Computed values

| Compound | System | Theory | Remark | Result |
|---|---|---|---|---|
| hydrolytic cleavage of the yttrium–oxygen bond of the Y2O3 model compound Y(OH)2(H2O)-OY(OH)2(H2O) by H2O in an aqueous medium | 3 further explicit waters, in pure water, hydrolysis | r2SCAN-D4/SMD//B3LYP-D4 | this method missed its lab check; includes the metal's uptake of water; the metal may hold too few waters; forms with a further bridge, which can be much lower, were left out | reactant-complex free energy at 25 °C, referenced to the free reactants -50.0 kJ/mol; Gibbs free energy of the product complex relative to the separated reactants at 25 °C -16.8 kJ/mol |
| attack by two HF(aq) on the SiN_x model cluster Si(NH2)3-NHSiH3 with rupture of the Si–N bond | 3 further explicit waters, etchant at 1 mol/L, its parts already together, associative path | LC-ωPBE-D3(BJ)/SMD//B3LYP-D4 | this method missed its lab check | reactant-complex free energy at 25 °C, referenced to the free reactants -13.1 kJ/mol; Gibbs energy of activation Δ‡G for TS1 measured from the isolated reactants (formation of the Si-F bond, 25 °C) 5.8 kJ/mol; ΔG(INT1, adduct) at 25 °C relative to separated reactants -53.5 kJ/mol; Gibbs energy ΔG at 25 °C of transition state 2 (2 hydrogen transfers) referenced to infinitely separated reactants -49.1 kJ/mol; G(INT2, adduct) − G(separated reactants) at 25 °C -82.0 kJ/mol; Gibbs free energy of TS3 (Si-F bond formation) relative to the separated reactants at 25 °C -56.9 kJ/mol |
| acidic In–As hydrolysis (cluster: InCl2(H2O)-AsH2, model for: InAs, etchant: aq. H3O⁺) | 3 further explicit waters, etchant at 1 mol/L, hydrolysis | ωB97M-V/SMD//B3LYP-D4 | this method missed its lab check; includes the metal's uptake of water; the metal may hold too few waters | reactant-complex free energy at 25 °C, referenced to the free reactants 30.4 kJ/mol; ΔG(TS1) vs. separated reactants (H transfer, 25 °C) 77.5 kJ/mol; relative Gibbs free energy of the intermediate at 25 °C (bond not yet cleaved, nothing new on the metal centre apart from water, separated reactants = 0) 14.0 kJ/mol; Gibbs free energy of the product complex relative to the separated reactants at 25 °C 14.0 kJ/mol |
| aqueous Si–Si bond cleavage in Si(SiH3)2(OH)-SiH3 (a cluster model of silicon) by H2O with the assistance of HF | 3 further explicit waters, etchant at 1 mol/L, associative path | r2SCAN-D4/SMD//B3LYP-D4 | this method missed its lab check | reactant-complex free energy at 25 °C, referenced to the free reactants 15.9 kJ/mol; free energy of TS1 (Si–O formation with H transfer) relative to the isolated reactants at 25 °C 99.7 kJ/mol; Gibbs energy of the addition intermediate at 25 °C measured from the isolated reactants 85.0 kJ/mol; G_rel of TS2 (Si–Si scission + 2 H transfers, 25 °C, zero at isolated reactants) 122.5 kJ/mol; Gibbs free energy of the product complex relative to the separated reactants at 25 °C -53.0 kJ/mol |
| reaction of the silicon oxynitride model cluster Si(NHSiH3)(OSiH3)(OH)-OSiH3 with H3PO4 in water to break the Si–O bond | 3 further explicit waters, etchant at 1 mol/L, associative path | r2SCAN-D4/SMD//B3LYP-D4 | this method missed its lab check | reactant-complex free energy at 25 °C, referenced to the free reactants 26.1 kJ/mol; ΔG(INT1, adduct) at 25 °C relative to separated reactants -0.4 kJ/mol; G(INT2, adduct) − G(separated reactants) at 25 °C 52.6 kJ/mol; relative Gibbs energy of TS3 (Si-O scission, 25 °C, separated reactants = 0) 61.9 kJ/mol; Gibbs free energy of the product complex relative to the separated reactants at 25 °C 20.2 kJ/mol |
| the aqueous cleavage of the Ge-N bond of Ge(OH)3-NH2 (a cluster model of the oxidised surface of a nitride of Ge) by HF | 3 further explicit waters, etchant at 1 mol/L, associative path | LC-ωPBE-D3(BJ)/SMD//B3LYP-D4 | this method missed its lab check | reactant-complex free energy at 25 °C, referenced to the free reactants 0.5 kJ/mol; Gibbs energy of activation Δ‡G for TS1 measured from the isolated reactants (formation of the Ge-F bond, 25 °C) 14.1 kJ/mol; Gibbs energy of the addition intermediate at 25 °C measured from the isolated reactants -38.7 kJ/mol; Gibbs free energy of the product complex relative to the separated reactants at 25 °C -41.2 kJ/mol |
| the aqueous cleavage of the Ge-H bond of Ge(GeH3)3-H (a cluster model of germanium) by water | 3 further explicit waters, in pure water, direct path with no adduct | ωB97M-V/C-PCM//B3LYP-D4 | this method missed its lab check | reactant-complex free energy at 25 °C, referenced to the free reactants 35.5 kJ/mol; ΔG_TS relative to the free reactants at 25 °C (Ge–O formed, Ge–H broken, 4 H transferred) 211.3 kJ/mol; Gibbs free energy of the product complex relative to the separated reactants at 25 °C 29.3 kJ/mol |
| Sn–O cleavage reaction Sn(OH)3–OSi(OH)3 + H2O2 in water (tin silicate cluster model, O–O bond unbroken) | 3 further explicit waters, etchant at 1 mol/L, a path on which the metal first binds the new group | PBE0-D3(BJ)/SMD//B3LYP-D4 | this method missed its lab check; includes the metal's uptake of water; the metal may hold too few waters; forms with a further bridge, which can be much lower, were left out | reactant-complex free energy at 25 °C, referenced to the free reactants -33.5 kJ/mol; Gibbs energy of activation Δ‡G for TS1 measured from the isolated reactants (formation of the Sn-O bond, 25 °C) -10.5 kJ/mol; ΔG(INT1) at 25 °C relative to separated reactants (scissile bond intact, incoming non-water ligand coordinated to the metal) -21.3 kJ/mol; Gibbs energy ΔG at 25 °C of transition state 2 (2 hydrogen transfers) referenced to infinitely separated reactants 0.4 kJ/mol; G_rel of intermediate 2 after coordination of a new non-water ligand to the metal and before bond cleavage (25 °C, reference: separated reactants) -6.3 kJ/mol; relative Gibbs energy of TS3 (Sn-O scission, 25 °C, separated reactants = 0) 13.9 kJ/mol |
| the aqueous cleavage of the Ge-F bond of [GeF5-F]²⁻ by water (helped by HF) | 3 further explicit waters, etchant at 1 mol/L, dissociative path | r2SCAN-D4/SMD//B3LYP-D4 | this method missed its lab check; continuum solvation is poor at so high a charge | reactant-complex free energy at 25 °C, referenced to the free reactants 2.0 kJ/mol; Gibbs energy of the first transition state relative to the separated reactants (Ge-F breaks and H transfer, 25 °C) 76.9 kJ/mol; relative Gibbs free energy of the intermediate at 25 °C (bond broken and not replaced, separated reactants = 0) 70.5 kJ/mol; Gibbs free energy of the product complex relative to the separated reactants at 25 °C 15.7 kJ/mol |
| aqueous cleavage of the Si-Si bond of SiH-Si under the dimer of a nine-atom cage cut from Si(100) and capped with H (a cluster model of silicon) by HF | 3 further explicit waters, etchant at 1 mol/L, direct path with no adduct | ωB97M-V/SMD//B3LYP-D4 | this method missed its lab check | reactant-complex free energy at 25 °C, referenced to the free reactants 27.4 kJ/mol; G_rel of the intermediate after bond scission and attachment of a new group to the center (25 °C, reference: separated reactants) 106.3 kJ/mol; Gibbs energy ΔG at 25 °C of transition state 2 (2 hydrogen transfers) referenced to infinitely separated reactants 110.6 kJ/mol; Gibbs free energy of the product complex relative to the separated reactants at 25 °C -41.2 kJ/mol |
| F⁻-induced scission of the Hf–O bond of HfF3-OSi(OH)3 (a model cluster for Hf silicate) in water | 3 further explicit waters, etchant at 1 mol/L, a path on which the metal first binds the new group | LC-ωPBE-D3(BJ)/SMD//B3LYP-D4 | this method missed its lab check; includes the metal's uptake of water; the metal may hold too few waters; forms with a further bridge, which can be much lower, were left out | reactant-complex free energy at 25 °C, referenced to the free reactants -89.1 kJ/mol; Gibbs energy of activation Δ‡G for TS1 measured from the isolated reactants (formation of the Hf-F bond, 25 °C) -50.3 kJ/mol; ΔG(INT1) at 25 °C relative to separated reactants (scissile bond intact, incoming non-water ligand coordinated to the metal) -111.5 kJ/mol; Gibbs energy ΔG at 25 °C of transition state 2 (2 hydrogen transfers) referenced to infinitely separated reactants -79.3 kJ/mol; G_rel of intermediate 2 after coordination of a new non-water ligand to the metal and before bond cleavage (25 °C, reference: separated reactants) -84.7 kJ/mol; Gibbs free energy of the product complex relative to the separated reactants at 25 °C -91.5 kJ/mol |
| the aqueous cleavage of the Si-N bond of Si(NHSiH3)2F-NHSiH3 (a cluster model of silicon nitride) by H2F3⁻ | 3 further explicit waters, etchant at 1 mol/L, associative path | ωB97M-V/C-PCM//B3LYP-D4 | this method missed its lab check | reactant-complex free energy at 25 °C, referenced to the free reactants 30.7 kJ/mol; free energy of TS1 (Si–F formation with H transfer) relative to the isolated reactants at 25 °C 54.9 kJ/mol; ΔG(INT1, adduct) at 25 °C relative to separated reactants 18.4 kJ/mol; Gibbs energy ΔG at 25 °C of transition state 2 (4 hydrogen transfers) referenced to infinitely separated reactants 33.0 kJ/mol; G(INT2, adduct) − G(separated reactants) at 25 °C 6.0 kJ/mol; Gibbs energy ΔG at 25 °C of the third intermediate (an adduct) referenced to infinitely separated reactants -0.3 kJ/mol |
| the aqueous cleavage of the Si-H bond of Si(GeH3)2(OH)-H (a cluster model of SiGe) by HF2⁻ | 3 further explicit waters, etchant at 1 mol/L, associative path | LC-ωPBE-D3(BJ)/SMD//B3LYP-D4 | this method missed its lab check | reactant-complex free energy at 25 °C, referenced to the free reactants 20.9 kJ/mol; Gibbs energy of activation Δ‡G for TS1 measured from the isolated reactants (formation of the Si-F bond, 25 °C) 58.6 kJ/mol; Gibbs energy of the addition intermediate at 25 °C measured from the isolated reactants 39.3 kJ/mol; free-energy change at 25 °C on going from the separated reactants to the second transition state (in which Si–H breaks and 2 H transfers occur) 78.8 kJ/mol; Gibbs free energy of the product complex relative to the separated reactants at 25 °C -58.5 kJ/mol |
| hydrolysis of the Si–N bond in the silicon nitride cluster model Si(NHSiH3)2(OH)-NHSiH3 by water in aqueous solution | 3 further explicit waters, in pure water, direct path with no adduct | LC-ωPBE-D3(BJ)/SMD//B3LYP-D4 | this method missed its lab check | reactant-complex free energy at 25 °C, referenced to the free reactants 20.0 kJ/mol; ΔG(TS) vs. isolated reactants at 25 °C (Si–O formation, Si–N scission, 3 H transfers) 101.8 kJ/mol; Gibbs free energy of the product complex relative to the separated reactants at 25 °C -13.7 kJ/mol |
| hydrolytic cleavage of the titanium–oxygen bond of the TiO2 model compound Ti(OH)3-OTi(OH)3 by H2O in an aqueous medium | 3 further explicit waters, in pure water, hydrolysis | ωB97M-V/C-PCM//B3LYP-D4 | this method missed its lab check; includes the metal's uptake of water; the metal may hold too few waters; forms with a further bridge, which can be much lower, were left out | reactant-complex free energy at 25 °C, referenced to the free reactants 3.8 kJ/mol; Gibbs free energy of activation for Ti–O bond cleavage at 25 °C relative to the separated reactants 38.3 kJ/mol; Gibbs free energy of the product complex relative to the separated reactants at 25 °C 40.0 kJ/mol |
| Si-Si bond-breaking attack of NH2O⁻(aq) on the Si(SiH3)(OH)2-SiH3 cluster model of silicon | 3 further explicit waters, etchant at 1 mol/L, associative path | ωB97M-V/SMD//B3LYP-D4 | this method missed its lab check | reactant-complex free energy at 25 °C, referenced to the free reactants -27.2 kJ/mol; Gibbs energy of activation Δ‡G for TS1 measured from the isolated reactants (formation of the Si-O bond, 25 °C) 5.0 kJ/mol; ΔG(INT1, adduct) at 25 °C relative to separated reactants -8.7 kJ/mol; free energy of the second transition state (Si–Si bond breaking) with respect to the isolated reactants at 25 °C -5.8 kJ/mol; free energy of intermediate 2, with the bond cleaved and a new group on the centre, relative to the isolated reactants at 25 °C -21.5 kJ/mol; G_rel of the 3rd TS (H transfer, T = 25 °C, zero at separated reactants) -16.3 kJ/mol |